Calculated properties

compound & space group & system & theory & remark & result & measured \\
\hline
baddeleyite-type hafnium oxide & - & Nb_Hf–In_Hf center, net spin 0 μB at charge 0 and 1 μB at charge -1 & DD-r²SCAN & - & transition level above valence band (0/-1) 4.37 eV; transition level below conduction band (0/-1) 2.21 eV & - \\
θ-alumina & C2/m & Hf_Al, on the Al site with 6 O neighbours at a mean 1.93 Å, net spin 1 μB at charge 0 and 0 μB at charge -1 & DD-r²SCAN & - & transition level above valence band (0/-1) 7.21 eV; transition level below conduction band (0/-1) 1.44 eV & - \\
C & Fd-3m & Se on C's site, net spin 0 μB at charge 0 and 1 μB at charge -1, in a metastable form at charge 0 & r2SCAN meta-GGA & one charge would lose its carrier to a band; this method missed its lab check & transition level above valence band (0/-1) 4.57 eV; transition level below conduction band (0/-1) -0.21 eV & - \\
wurtzite aluminum nitride & - & V_N–Zn_Al center, net spin 0 μB at charge +2 and 1 μB at charge +1 & r2SCAN meta-GGA & this method missed its lab check & transition level above valence band (+2/+1) 0.73 eV; transition level below conduction band (+2/+1) 4.17 eV & - \\
cubic boron arsenide & - & As_B–As_B center, in its lowest form at each charge & HSE06 hybrid DFT & the spin is unsure; the pair may not be bound; not checked against measurements & transition level above valence band (+2/+1) 0.76 eV; pressure coefficient of the transition level's height above the valence band (+2/+1) -8 meV/GPa; pressure coefficient of the transition level's depth below the conduction band (+2/+1) 2 meV/GPa & - \\
β-gallium oxide & C2/m & V_O–N_O center, on the O site with 4 Ga neighbours at a mean 2.01 Å and the O site with 3 Ga neighbours at a mean 1.87 Å, net spin 1 μB at charge +2 and 0 μB at charge +1, in a metastable form at charge +1 & HISS & this method missed its lab check & transition level above valence band (+2/+1) 2.99 eV; transition level below conduction band (+2/+1) 2.40 eV & - \\
cubic cadmium sulfide & F-43m & Br_S & DD-RSH-CAM + a hydrogenic model with r²SCAN's band mass & this method missed its lab check & transition level above valence band (+1/0) 2.65 eV; transition level below conduction band (+1/0) 0.03 eV & CdS (P63mc): defect level below the conduction band = 32.5 meV (for Br, donor) \\
diamond cubic silicon & Fd-3m & Crᵢ–Au_Si center, net spin 3 μB at charge 0 and 4 μB at charge -1 & r2SCAN meta-GGA & one charge would lose its carrier to a band; this method missed its lab check & transition level above valence band (0/-1) 0.83 eV; transition level below conduction band (0/-1) -0.06 eV & - \\
sphalerite-type cadmium telluride & - & P_Te & DD-RSH-CAM & spin-orbit coupling matters here, and is left out; may be too deep; this method missed its lab check & transition level above valence band (0/-1) 0.32 eV; transition level below conduction band (0/-1) 1.64 eV & CdTe (F-43m): defect level above the valence band = 68.2 meV (for P, acceptor on Te site, 1s3/2 ground state) \\
ordered Sc₀.₁₂₅Al₀.₈₇₅N & Cm & Pd_Sc, an ordered alloy & HSE06 hybrid DFT & less sure for a partly filled d or f shell; the host's gap may be too narrow & transition level above valence band (-1/-2) 3.64 eV; transition level below conduction band (-1/-2) 1.71 eV; transition level above valence band (-2/-3) 4.43 eV; transition level below conduction band (-2/-3) 0.92 eV & - \\
4H-silicon carbide & P6₃mc & Mg_Si–B_C center, on the quasi-cubic site of C and the quasi-cubic site of Si, net spin 1 μB at charge -2 and 0 μB at charge -3 & r2SCAN meta-GGA & the pair isn't bound at some charges; one charge would lose its carrier to a band; this method missed its lab check & transition level above valence band (-2/-3) 2.68 eV; transition level below conduction band (-2/-3) -0.07 eV & - \\
interstitial O in loosely packed, low-density amorphous InGaZnO₄ (5.53 g/cm³) & - & at a site where it rests at charge 0 as a peroxide ion, with O bonded to Zn at 2.00 Å, In at 2.16 Å, and O bonded to Zn at 2.06 Å, Zn at 2.11 Å, In at 2.28 Å & r2SCAN meta-GGA & a learned potential made the glass; not checked against measurements, and a related check on crystals missed; one site in one model; includes a lasting rearrangement of the glass & transition level above valence band (0/-2) 0.60 eV & - \\
bixbyite In2O3 & Ia-3 & interstitial Cu & HSE06 hybrid DFT & a lower state may be missing; less sure for a partly filled d or f shell; a charge may not be stable; the host's gap may be too narrow; this method missed its lab check & transition level above valence band (+3/+2) 0.05 eV & - \\
wurtzite gallium nitride & P6₃mc & Nᵢ–As_N center, net spin 0 μB at charge +3 and 1 μB at charge +2 & HSE06 hybrid DFT & it has rearranged away from the named sites; one charge is never the lowest (negative U) & transition level above valence band (+3/+2) 1.58 eV; transition level below conduction band (+3/+2) 1.63 eV & - \\
zinc-blende gallium phosphide & - & Mn_Ga & r²SCAN with HSE06 band edges & less sure for a partly filled d or f shell; this method missed its lab check & transition level above valence band (0/-1) 0.39 eV; transition level below conduction band (0/-1) 1.87 eV & GaP (F-43m): defect level above the valence band = 0.4 eV (for Mn, deep acceptor), defect level above the valence band = 400 meV (for Mn, acceptor, Ga site) \\
zircon (ZrSiO₄) & - & Coᵢ & r²SCAN with HSE06 band edges & a lower state may be missing; less sure for a partly filled d or f shell; an unsure finite-size correction; the host's gap may be too narrow & transition level above valence band (+3/+2) 1.63 eV; transition level below conduction band (+3/+2) 4.82 eV & - \\
InAlP2 & P-4m2 & Sb on In's site & DD-RSH-CAM & a charge may not be stable & transition level above valence band (0/-1) 2.16 eV; transition level below conduction band (0/-1) 0.21 eV; transition level above valence band (-1/-2) 2.37 eV; transition level below conduction band (-1/-2) 0.01 eV & - \\
zinc-blende boron nitride & - & Mn_B, net spin 1 μB at charge +1 and 2 μB at charge 0, in a metastable form at charge 0 & HISS & a lower electronic state was found; this method missed its lab check & transition level above valence band (+1/0) 2.43 eV; transition level below conduction band (+1/0) 4.22 eV & - \\
quartz (silica) & P3₂21 & V_O–C_Si center, net spin 1 μB at charge +1 and 0 μB at charge 0, in a metastable form at charge +1 & DD-r²SCAN & one charge is never the lowest (negative U) & transition level above valence band (+1/0) 5.10 eV; transition level below conduction band (+1/0) 5.48 eV & - \\
ordered Hf₀.₅Zr₀.₅O₂ & Pc & Hᵢ–V_O center, on the O site with 2 Hf + 2 Zr neighbours at a mean 2.19 Å, net spin 0 μB at charge -1 and 1 μB at charge -2, in a metastable form at charge -2 & HISS & this method missed its lab check & transition level above valence band (-1/-2) 6.06 eV; transition level below conduction band (-1/-2) 0.44 eV & - \\